(2×1)-reconstructed Si(100) surface with each dimer atom capped by a single H, etch step H2O2(g) → H2O (near the surface, with no covalent bond to it) + O (on a further Si and its neighbour Si), with the surface's Si-Si parted (the first reaction of H2O2 near the Si-Si dimer bond of (*Si)2(*SiH)SiH; biaxially strained by +2%), computational cell spanning 1.23 nm² in the surface plane / r²SCAN+rVV10 / scissile O–O bond length in the transition-state geometry 1.72 Å / ν_imag(TS) (lower bound) 397 cm-1